Al2 Mn1 Ti1 in P4/mmm, #123 / PBEsol / elastic constant C$_{12}$ 54.03 GPa / elastic constant C$_{13}$ 101.6 GPa / elastic constant C$_{33}$ 167.8 GPa / elastic constant C$_{44}$ 129.2 GPa / maximum site-projected spin moment 2.283 μB / polycrystalline Poisson's ratio ν (Hill average) 0.240
Ge1 Ni1 Rh2 in Fm$\bar{3}$m, #225 / PBEsol / elastic constant C$_{12}$ 235.5 GPa / elastic constant C$_{44}$ 112.2 GPa / maximum site-projected spin moment 0.534 μB / polycrystalline Poisson's ratio ν (Hill average) 0.415
Ga1 Mn2 Mo1 in Fm$\bar{3}$m, #225 / PBEsol / elastic constant C$_{12}$ 201.5 GPa / elastic constant C$_{44}$ 130.7 GPa / maximum site-projected spin moment 0.623 μB / polycrystalline Poisson's ratio ν (Hill average) 0.318 / aggregate compressional wave velocity V$_{P}$ 6.508 km s⁻¹ / polycrystalline shear wave velocity 3.362 km s⁻¹
Al1 Co1 Nb1 Ni1 in F$\bar{4}$3m, #216 / PBEsol / elastic constant C$_{12}$ 189.5 GPa / elastic constant C$_{44}$ 85.69 GPa / maximum site-projected spin moment 0.516 μB / polycrystalline Poisson's ratio ν (Hill average) 0.389 / aggregate compressional wave velocity V$_{P}$ 5.916 km s⁻¹ / polycrystalline shear wave velocity 2.520 km s⁻¹
Mn2 V1 Zn1 in P4/mmm, #123 / r²SCAN (remark: doubtful) / elastic constant C$_{12}$ 64.56 GPa / elastic constant C$_{13}$ 48.80 GPa / elastic constant C$_{33}$ 124.8 GPa / elastic constant C$_{44}$ 91.14 GPa / maximum site-projected spin moment 3.501 μB / polycrystalline Poisson's ratio ν (Hill average) 0.171
Ag1 Ni1 Pt2 in P4/mmm, #123 / PBEsol / elastic constant C$_{12}$ 134.1 GPa / elastic constant C$_{13}$ 178.1 GPa / elastic constant C$_{33}$ 258.1 GPa / elastic constant C$_{44}$ 82.42 GPa / maximum site-projected spin moment 0.775 μB / polycrystalline Poisson's ratio ν (Hill average) 0.353
C1 Cr2 Ga1 in R$\bar{3}$m, #166 / PBEsol / elastic constant C$_{12}$ 93.31 GPa / elastic constant C$_{13}$ 129.2 GPa / elastic constant C$_{33}$ 351.9 GPa / elastic constant C$_{44}$ 46.23 GPa / polycrystalline Poisson's ratio ν (Hill average) 0.321 / aggregate compressional wave velocity V$_{P}$ 6.393 km s⁻¹
Ga1 Mn2 W1 in P4/mmm, #123 / PBEsol / elastic constant C$_{12}$ 165.9 GPa / elastic constant C$_{13}$ 166.9 GPa / elastic constant C$_{33}$ 379.3 GPa / elastic constant C$_{44}$ 118.8 GPa / maximum site-projected spin moment 0.368 μB / polycrystalline Poisson's ratio ν (Hill average) 0.286
Cu2 Mn1 Ni1 in I4/mmm, #139 / PBEsol / elastic constant C$_{12}$ 158.5 GPa / elastic constant C$_{13}$ 139.6 GPa / elastic constant C$_{33}$ 233.7 GPa / elastic constant C$_{44}$ 106.7 GPa / maximum site-projected spin moment 3.419 μB / polycrystalline Poisson's ratio ν (Hill average) 0.324
Ga1 Mn2 Zn1 in Fm$\bar{3}$m, #225 / PBEsol / elastic constant C$_{12}$ 154.1 GPa / elastic constant C$_{44}$ 113.6 GPa / maximum site-projected spin moment 2.340 μB / polycrystalline Poisson's ratio ν (Hill average) 0.395
Co1 Hf1 Ru1 Sc1 in P4mm, #99 / r²SCAN / elastic constant C$_{12}$ 77.47 GPa / elastic constant C$_{13}$ 87.11 GPa / elastic constant C$_{33}$ 241.2 GPa / elastic constant C$_{44}$ 71.64 GPa / polycrystalline Poisson's ratio ν (Hill average) 0.269 / aggregate compressional wave velocity V$_{P}$ 5.107 km s⁻¹
Cr3 Ru1 in P4/mmm, #123 / PBEsol / elastic constant C$_{12}$ 161.9 GPa / elastic constant C$_{13}$ 192.4 GPa / elastic constant C$_{33}$ 431.4 GPa / elastic constant C$_{44}$ 122.0 GPa / maximum site-projected spin moment 0.601 μB / polycrystalline Poisson's ratio ν (Hill average) 0.299